DFT results

With LAK, we obtain for Mo3Al2 [P4/mbm] (under an applied pressure of 10 GPa) a N(E) within ~0.2 eV of E_F of 0.665 states/eV per atom.